{"compound": "VZnAl2", "space_group": "P4/mmm", "system": "no spin", "method": "r2SCAN", "volume [Å³ per atom]": 14.1}
{"compound": "Ga1 S1", "space_group": "R-3m, rhombohedral", "experimental value": "Ga1 S1 (P63/mmc): formation enthalpy -46.4 kcal/mol, or -1.01 eV/atom (298 K, combustion calorimetry)", "method": "HSE06+D3", "formation energy [eV per atom]": -0.76}